First-principles data

| crystal | symmetry | functional | result |
|---|---|---|---|
| KTlMgBr4 | No. 11 | r²SCAN+rVV10 | mean atoms-in-molecules (AIM) charge on K 0.85 e; mean atoms-in-molecules (AIM) charge on Tl 0.72 e; mean atoms-in-molecules (AIM) charge on Mg 1.68 e; mean atoms-in-molecules (AIM) charge on Br -0.81 e |
| Na4TeO5 | No. 2 | DFT-r2SCAN | mean atoms-in-molecules (AIM) charge on Na 0.87 e; mean atoms-in-molecules (AIM) charge on Te 3.30 e; mean atoms-in-molecules (AIM) charge on O -1.35 e |